Relaxed structures from a DFT study of Zr(NMe2)4 adsorbed on bare GaAs(110)

They can include metastable forms and reference structures, such as a clean host or a free molecule. Learned potentials proposed many of the starting structures, and made any amorphous part.

A slab (As30C8Ga30H24N4Zr), relaxed in r2SCAN+rVV10 with the first 24 atoms held:
97
Lattice="11.9803 0 0 0 11.2952 0 0 0 32" pbc="T T F"
As 1.997 1.584 5
As 5.99 1.583 5.001
As 9.984 1.584 5
As 1.997 7.231 5
As 5.99 7.231 5
As 9.984 7.231 5
Ga 0 0.397 5.671
Ga 3.993 0.396 5.671
Ga 7.987 0.396 5.671
Ga 0 6.044 5.671
Ga 3.993 6.044 5.671
Ga 7.987 6.044 5.671
Ga 1.996 2.787 7.159
Ga 5.99 2.787 7.159
Ga 9.984 2.787 7.159
As 0 4.211 7.239
As 3.993 4.21 7.239
As 7.987 4.21 7.239
Ga 1.997 8.434 7.158
Ga 5.99 8.434 7.159
Ga 9.984 8.434 7.158
As 0 9.858 7.238
As 3.994 9.858 7.238
As 7.987 9.858 7.238
As 1.996 1.369 9.192
As 5.986 1.375 9.2
As 9.977 1.383 9.201
Ga 0.009 5.695 9.198
Ga 3.994 5.681 9.207
Ga 7.989 5.692 9.201
As 2.006 7.123 9.247
As 9.986 7.116 9.238
Ga 11.975 11.253 9.25
As 5.989 7.121 9.255
Ga 3.992 11.229 9.307
Ga 7.983 11.242 9.282
As 3.972 4.149 11.114
As 0.007 4.189 11.107
As 8.006 4.192 11.124
Ga 1.981 2.749 11.198
Ga 6.007 2.809 11.168
Ga 9.998 2.787 11.199
Ga 9.955 8.453 11.333
As 11.977 9.867 11.297
Ga 5.974 8.447 11.37
Ga 2.02 8.455 11.354
As 3.996 9.915 11.411
As 7.978 9.908 11.356
Ga 3.915 5.903 12.714
Ga 7.984 5.943 12.742
Ga 11.959 5.941 12.722
Ga 0.012 0.48 12.799
Ga 8.101 0.34 13.143
Ga 3.993 0.352 13.22
As 6.034 1.698 13.3
As 1.971 1.724 13.398
As 10.047 1.761 13.395
As 5.925 7.001 13.412
As 1.956 7.1 13.442
As 9.983 7.117 13.438
H 7.962 8.851 14.062
H 6.415 9.463 14.578
H 4.25 8.935 14.747
C 7.477 9.41 14.865
H 2.629 9.589 14.992
N 8.047 10.748 15.016
H 10.024 10 15.152
N 4.188 11.006 15.192
C 3.667 9.642 15.34
H 6.502 4.16 15.725
C 9.338 10.653 15.705
H 9.798 0.341 15.793
H 7.566 8.823 15.782
Zr 6.234 0.388 15.858
H 2.368 0.569 15.907
H 3.755 1.631 16.002
H 4.928 3.426 16.017
C 3.442 0.586 16.114
H 8.561 2.943 16.413
C 5.934 3.53 16.426
H 3.684 9.321 16.387
N 6.566 2.243 16.587
H 9.193 10.228 16.706
H 5.788 8.707 16.901
C 7.923 2.358 17.09
H 3.604 0.268 17.152
H 8.382 1.369 17.21
H 5.867 4.063 17.384
N 6.194 10.647 17.655
C 5.967 9.223 17.843
H 7.944 2.833 18.081
H 6.828 8.743 18.333
H 5.094 9.047 18.489
H 6.46 1.055 18.867
C 6.33 11.274 18.961
H 7.188 10.863 19.515
H 5.438 11.092 19.577

A slab (As30C8Ga30H24N4Zr), relaxed in r2SCAN+rVV10 with the first 24 atoms held:
97
Lattice="11.9803 0 0 0 11.2952 0 0 0 32" pbc="T T F"
As 1.997 1.584 5
As 5.99 1.583 5.001
As 9.984 1.584 5
As 1.997 7.231 5
As 5.99 7.231 5
As 9.984 7.231 5
Ga 0 0.397 5.671
Ga 3.993 0.396 5.671
Ga 7.987 0.396 5.671
Ga 0 6.044 5.671
Ga 3.993 6.044 5.671
Ga 7.987 6.044 5.671
Ga 1.996 2.787 7.159
Ga 5.99 2.787 7.159
Ga 9.984 2.787 7.159
As 0 4.211 7.239
As 3.993 4.21 7.239
As 7.987 4.21 7.239
Ga 1.997 8.434 7.158
Ga 5.99 8.434 7.159
Ga 9.984 8.434 7.158
As 0 9.858 7.238
As 3.994 9.858 7.238
As 7.987 9.858 7.238
As 2 1.375 9.202
As 5.99 1.369 9.191
As 9.991 1.381 9.199
Ga -0.001 5.691 9.203
Ga 3.991 5.684 9.204
Ga 7.977 5.697 9.197
As 5.979 7.125 9.247
As 9.982 7.116 9.239
Ga 7.992 11.254 9.249
As 1.997 7.123 9.256
Ga 0.004 11.24 9.284
Ga 3.994 11.23 9.308
As 4.016 4.154 11.112
As 7.982 4.189 11.103
As 11.962 4.192 11.129
Ga 1.985 2.813 11.168
Ga 6.005 2.752 11.194
Ga 9.969 2.786 11.195
Ga 10.012 8.453 11.335
As 7.987 9.862 11.292
Ga 2.01 8.45 11.373
Ga 5.962 8.455 11.357
As 0.007 9.911 11.36
As 3.987 9.921 11.418
Ga 0.003 5.947 12.746
Ga 4.068 5.905 12.716
Ga 8.011 5.939 12.719
Ga 7.968 0.473 12.792
Ga 11.871 0.347 13.144
Ga 3.996 0.357 13.232
As 1.952 1.715 13.31
As 6.018 1.728 13.394
As 9.91 1.753 13.387
As 2.06 7.008 13.418
As 6.032 7.094 13.44
As 9.983 7.119 13.44
H 11.955 8.868 14.118
H 1.558 9.454 14.558
H 3.8 8.921 14.756
C 0.507 9.437 14.885
H 5.421 9.604 14.918
N 11.963 10.794 15.022
N 3.85 10.989 15.212
C 4.402 9.635 15.322
H 9.952 10.169 15.279
H 11.745 2.22 15.757
H 0.61 3.756 15.769
H 0.44 8.879 15.822
C 10.714 10.769 15.792
Zr 1.818 0.403 15.856
H 5.688 0.531 15.907
H 10.321 0.482 15.922
H 4.321 1.624 15.972
C 4.614 0.578 16.112
C 0.399 2.865 16.38
H 4.449 9.307 16.365
N 1.621 2.191 16.774
H 2.363 8.732 16.824
H 10.898 10.325 16.777
H 2.857 3.89 16.969
H 4.448 0.283 17.157
H 11.783 3.165 17.252
C 2.489 3.036 17.557
N 1.804 10.614 17.628
C 2.116 9.202 17.775
H 3.349 2.475 17.925
H 1.269 8.651 18.209
H 1.959 3.443 18.43
H 2.971 9.055 18.452
H 1.237 0.917 18.872
C 1.492 11.157 18.941
H 0.644 10.624 19.395
H 2.342 11.044 19.631

A slab (As30C8Ga30H24N4Zr), relaxed in r2SCAN+rVV10 with the first 24 atoms held:
97
Lattice="11.9803 0 0 0 11.2952 0 0 0 32" pbc="T T F"
As 1.997 1.584 5
As 5.99 1.583 5.001
As 9.984 1.584 5
As 1.997 7.231 5
As 5.99 7.231 5
As 9.984 7.231 5
Ga 0 0.397 5.671
Ga 3.993 0.396 5.671
Ga 7.987 0.396 5.671
Ga 0 6.044 5.671
Ga 3.993 6.044 5.671
Ga 7.987 6.044 5.671
Ga 1.996 2.787 7.159
Ga 5.99 2.787 7.159
Ga 9.984 2.787 7.159
As 0 4.211 7.239
As 3.993 4.21 7.239
As 7.987 4.21 7.239
Ga 1.997 8.434 7.158
Ga 5.99 8.434 7.159
Ga 9.984 8.434 7.158
As 0 9.858 7.238
As 3.994 9.858 7.238
As 7.987 9.858 7.238
Ga 0.004 0.017 9.241
Ga 3.997 0.004 9.231
Ga 7.966 0.018 9.22
As 2.002 1.435 9.215
As 9.973 1.428 9.235
As 5.98 1.455 9.238
Ga 4.001 5.635 9.239
As 1.996 7.048 9.208
As 5.999 7.064 9.237
As 9.988 7.052 9.183
Ga 7.995 5.619 9.252
Ga 11.975 5.611 9.27
Ga 10.021 8.519 11.124
As 3.961 4.205 11.24
Ga 1.962 8.463 11.203
As 0.023 9.913 11.233
As 3.983 9.87 11.229
As 7.984 9.874 11.199
Ga 1.957 2.75 11.296
Ga 5.991 2.811 11.318
As 8.028 4.18 11.267
As 11.953 4.164 11.261
Ga 5.983 8.461 11.272
Ga 10.021 2.672 11.377
Ga 4.013 0.438 12.781
Ga 8.023 0.377 12.812
Ga 3.981 6.038 12.804
Ga 7.922 6.056 12.779
Ga 11.916 5.778 13.062
As 9.978 7.262 13.168
As 1.913 7.203 13.288
Ga 0.105 11.285 13.265
As 2.005 1.584 13.416
As 10.058 1.435 13.518
As 6.027 1.577 13.465
As 5.953 7.265 13.469
H 2.435 9.683 14.398
H 9.391 9.742 14.969
N 0.432 10.122 14.988
N 11.837 5.519 15.065
H 10.505 3.861 15.203
H 1.927 5.089 15.194
C 1.897 10.129 15.235
H 0.878 3.674 15.294
H 9.722 5.452 15.258
H 8.094 8.65 15.449
H 2.258 11.151 15.388
Zr 11.747 7.882 15.46
C 0.977 4.725 15.587
C 10.604 4.89 15.57
C 8.982 9.184 15.816
H 10.754 11.017 15.997
H 0.268 0.662 16.062
H 2.131 9.559 16.137
C 11.835 10.939 16.087
H 2.572 7.017 16.211
N 9.961 8.257 16.356
H 8.661 9.906 16.579
H 1.007 4.777 16.681
H 10.62 4.854 16.666
H 8.53 6.868 17.041
H 0.102 10.504 17.062
C 2.225 7.259 17.217
N 0.847 7.731 17.202
C 9.38 7.456 17.415
H 2.895 8.032 17.62
H 2.339 6.367 17.847
H 10.112 6.764 17.833
H 9.008 8.09 18.231
C 0.449 8.128 18.539
H 11.431 8.559 18.538
H 1.144 8.88 18.94
H 0.464 7.276 19.235

A slab (As30C8Ga30H24N4Zr), relaxed in r2SCAN+rVV10 with the first 24 atoms held:
97
Lattice="11.9803 0 0 0 11.2952 0 0 0 32" pbc="T T F"
As 1.997 1.584 5
As 5.99 1.583 5.001
As 9.984 1.584 5
As 1.997 7.231 5
As 5.99 7.231 5
As 9.984 7.231 5
Ga 0 0.397 5.671
Ga 3.993 0.396 5.671
Ga 7.987 0.396 5.671
Ga 0 6.044 5.671
Ga 3.993 6.044 5.671
Ga 7.987 6.044 5.671
Ga 1.996 2.787 7.159
Ga 5.99 2.787 7.159
Ga 9.984 2.787 7.159
As 0 4.211 7.239
As 3.993 4.21 7.239
As 7.987 4.21 7.239
Ga 1.997 8.434 7.158
Ga 5.99 8.434 7.159
Ga 9.984 8.434 7.158
As 0 9.858 7.238
As 3.994 9.858 7.238
As 7.987 9.858 7.238
As 2.002 1.41 9.223
As 5.98 1.405 9.208
As 9.992 1.417 9.221
Ga 0.004 5.654 9.228
Ga 3.993 5.65 9.225
Ga 7.988 5.66 9.218
As 2.003 7.09 9.228
As 5.985 7.09 9.23
As 9.988 7.086 9.229
Ga 0.004 11.281 9.238
Ga 7.988 11.286 9.237
Ga 3.993 11.259 9.293
As 7.982 4.151 11.148
As 0.022 4.207 11.207
As 3.98 4.186 11.195
As 0.008 9.86 11.249
As 7.981 9.857 11.243
Ga 2.001 2.749 11.289
Ga 5.97 2.751 11.259
Ga 10.004 2.783 11.274
Ga 9.983 8.443 11.297
Ga 2.037 8.48 11.27
Ga 5.961 8.456 11.293
As 4.002 9.929 11.375
Ga 8.003 5.947 12.704
Ga 0.026 0.405 12.817
Ga 7.99 0.427 12.778
Ga 3.99 6.008 12.756
Ga 11.974 6.039 12.767
Ga 3.982 0.232 13.308
As 6.025 1.641 13.412
As 9.993 1.595 13.44
As 6.027 7.13 13.378
As 2.006 7.242 13.409
As 9.944 7.168 13.424
As 1.974 1.643 13.457
H 5.363 9.17 14.877
H 10.888 9.628 14.972
H 6.188 10.675 15.294
N 4.054 10.794 15.276
H 11.877 8.243 15.404
C 5.308 10.056 15.513
H 11.447 0.51 15.746
H 4.823 1.441 15.741
H 3.756 5.696 15.711
C 11.533 9.217 15.76
N 0.67 10.096 16.035
C 4.081 0.726 16.112
H 3.109 1.222 16.091
H 4.895 7.001 16.065
Zr 2.583 9.4 16.286
H 1.295 6.047 16.449
C 4.001 6.495 16.433
C 0.202 0.109 16.456
H 1.016 0.835 16.495
N 2.911 7.416 16.596
H 10.899 9.055 16.646
H 5.39 9.752 16.569
H 4.337 0.469 17.142
C 1.728 6.787 17.14
H 11.697 0.071 17.443
H 4.25 5.999 17.383
H 0.948 7.529 17.355
H 1.949 6.28 18.09
N 3.017 9.918 18.235
H 2.015 0.483 18.285
H 4.122 8.176 18.659
C 2.555 11.098 18.941
C 3.771 9.081 19.153
H 3.395 0.361 19.38
H 4.644 9.62 19.55
H 1.883 10.827 19.768
H 3.158 8.786 20.019
